Calculations on the second transition state in the aqueous cleavage of the Si-H bond of Si(SiH3)3-H (a cluster model of silicon) by OH⁻ (3 further explicit waters, etchant at 1 mol/L, associative path; at this point: Si-H breaks and H transfer) with B3LYP-D4/C-PCM yield a Si(central)–H(leaving) bond length of 2.147 angstrom and an absolute value of the imaginary frequency of 489 cm-1.

With r2SCAN meta-GGA, we obtain for Al-site Cl at the [1-10] symmetric tilt Σ3 (111) grain boundary in CsCl-type RuAl (solute at the most compressed Al site of the GB, 1 atom per 0.62 nm²) (remark: not checked against measurements) a solute segregation energy, referenced to a substitutional site in bulk RuAl (negative values favour segregation) of -1.01 eV.

With HSE06 hybrid DFT, we obtain for B_{Si} in hafnon (HfSiO4) (charge 0, spin 1/2, about Cs symmetry, nucleus: B with 4 O at 1.45 to 1.63 Å, part of the defect, 1.63 Å from the atom with the most spin) (remark: in a test radical the isotropic part was over 25% off the all-electron value) a smallest-magnitude principal value of the ¹¹B hyperfine tensor of -7.69 MHz, a middle ¹¹B hyperfine tensor eigenvalue (ordered by magnitude) of -15.9 MHz, a ¹¹B principal hyperfine component A_zz (largest in magnitude) of -16.6 MHz and a core contribution to A_iso(¹¹B) of 1.60 MHz.

With HSE06 hybrid DFT, we obtain for the polar Pca2₁ phase of Hf0.5Zr0.5O2 with 3.12 cat.% Cd and compensating vacancies on 1.56% of O sites (no applied stress, one SQS realization with cell contents Zr16Hf15CdO63) (remark: not checked against measurements) a B_H of 210 GPa and a polycrystalline shear modulus in the Hill approximation of 106 GPa.

Calculations on Ru_4 cluster on the clean RuO2(110) surface (lowest-energy structure found, unreacted with the surface) with RPBE (remark: the same calculation in r2SCAN+rVV10 missed its lab check; rests on an intact structure that is metastable against reacting with the surface; the slab's magnetism may be an artefact) yield a detachment energy of one atom to an isolated adatom of 2.18 eV and a fragmentation energy, N → 2 + 2 atoms, both fragments adsorbed of 2.55 eV.

Calculations on the gas-phase dissociative electron attachment e⁻ + GaCl3(NMe3) → GaCl2(NMe3) + Cl⁻ with r2SCAN-D4//ωB97X-D3(BJ) (remark: not checked against measurements) yield a thermochemical onset at 0 K of 0.90 eV.

Calculations on the initial uptake of dicarbonyl(methylcyclopentadienyl)(nitrosyl)molybdenum with no inhibitor on bare Mo(110) versus methylated amorphous SiO2 (a model of SiOCH), with 2.8 Si-CH3 and 1.4 OH per nm² (precursor at 10 Pa) with transition-state theory on optB88-vdW//r2SCAN+rVV10 (no better than guessing on published processes) (remark: r2SCAN+rVV10 missed its lab check on sticking probabilities; first steps on ideal surfaces, not a film's selectivity; one patch of a glass that a learned potential made; the slab may have a lower form; this approach missed its lab check on selectivity; uptake on Mo(110) may be too high) yield a log10 of the relative uptake rate on Mo(110) versus SiOCH at 150 °C of 10.8, a log10 of the relative uptake rate on Mo(110) versus SiOCH at 250 °C of 9.1 and a log10 of the relative uptake rate on Mo(110) versus SiOCH at 350 °C of 8.4.

Calculations on C_{O} in α-Al2O3 (space group #167) (charge +1, spin 1/2, about C1 symmetry, nucleus: C with 1 O at 1.56 Å and 3 Al at 1.94 to 2.06 Å, part of the defect and with the most spin) with HSE06 hybrid DFT (remark: this charge is never the stable one) yield a carbon-13 contact hyperfine coupling of 57.9 MHz, a ¹³C anisotropic hyperfine parameter b (A∥ = a + 2b) of 69.9 MHz, a net spin within the atom's Voronoi cell of 0.680 electrons, a s-projected spin magnetization within the atom's PAW sphere of 0.021 electrons and a p-projected spin magnetization within the atom's PAW sphere of 0.374 electrons.

With RPBE//PBE0-D3(BJ), we obtain for the gas-phase reaction Mo2O4I4 → 2 MoO2I2 (remark: not checked against measurements) a dissociation enthalpy ΔH_diss at 298 K of -20.3 kJ mol⁻¹.

Calculations on Mo (space group #229) ([211] tensile deformation with full transverse and shear relaxation) with GGA-PBEsol (remark: the same calculation in r2SCAN missed its lab check) yield an ideal tensile strength (first maximum of the true stress) of 28.5 GPa.

Calculations on an O atom (neighbours Ga at 1.93 Å (which has 5 O), In at 2.09 Å (5 O), In at 2.11 Å (6 O), In at 2.16 Å (6 O); 3.86 Å from the defect) at interstitial H (charge -1; as H on metal; nearest metals In at 1.9 Å, Zn at 1.9 Å, In at 2.3 Å, Ga at 3.1 Å and In at 3.3 Å) in amorphous InGaZnO4 of low density (4.75 g/cm³) with r2SCAN meta-GGA (remark: not checked against measurements; a learned potential made the glass; usually not the lowest form at this charge; includes a lasting rearrangement of the glass; without the cell's charged background, about 0.2 eV higher per unit of positive charge; with the core hole its sign may differ) yield an initial-state O 1s binding energy relative to the average for oxygen in the defect-free film of -0.70 eV and an initial-state O 1s core-level shift (CLS) from the same atom's binding energy in the pristine structure of -0.40 eV.

Calculations on the F-for-O substitution in amorphous In-Zn oxide with 1 In to every 2 Zn (mean across sites) with HSE06 hybrid DFT (remark: a learned potential made the glass; not checked against measurements) yield a V_O filling energy per ½F2 (charge +2 vacant, +1 occupied, ε_F at the CBM, negative if energy is released) of -3.90 eV.

With PBEsol on HSE06 geometries, we obtain for Ir_{Si} in c-Si (spin-1/2 defect with charge 0 in a roughly C_3v configuration) an integrated spin density summed over all Ir sites of 0.16 electrons and an integrated spin density summed over all Si sites of 0.84 electrons.

With ωB97X-D3(BJ), we obtain for the gas-phase reaction Ru(C2H5)Cp(CO) + B(OH)(OSiH3)2 → RuH(OB(OSiH3)2)(C2H5)Cp(CO) (second reactant: a molecular model of boron's hydroxyl; surface modeled: silica) (remark: a species has a lower, rearranged form) a Hirshfeld charge on Ru in the product of 0.45 e.

With r2SCAN+rVV10, we obtain for an N atom (bonded to 2 C, and to Hf of the surface) of intact adsorbed pyridine on hydroxylated monoclinic HfO2(-111), with 2.3 terminal OH and 2.3 bridging OH per nm² (coverage 0.76 per nm²) a d_min(N–C) of 1.34 angstrom, a largest bond length d(N–C) of 1.35 angstrom, a length of the N-Hf bond to the substrate of 2.41 angstrom and a vertical offset Δz from the highest non-H atom of the pre-adsorption surface of 0.7 angstrom.

Calculations on Cl⁻ formation from gaseous TaCl2Br2 by electron-induced ion-pair dissociation, leaving TaClBr2⁺ with r2SCAN-D4//ωB97X-D3(BJ) (remark: not checked against measurements) yield a thermochemical onset at 0 K of 8.20 eV.